{"formula": "V5Si", "sg": "Cmmm", "xc": "PET-OMAD-S (machine-learned potential)", "lowest optical phonon at the zone centre (negative if imaginary) [cm⁻¹]": 159.6}
{"formula": "ZnHfO3", "sg": "R3c", "xc": "MACE-MPA-0 (machine-learned potential)", "remark": "doubtful", "lowest optical phonon at the zone centre (negative if imaginary) [cm⁻¹]": 42.53}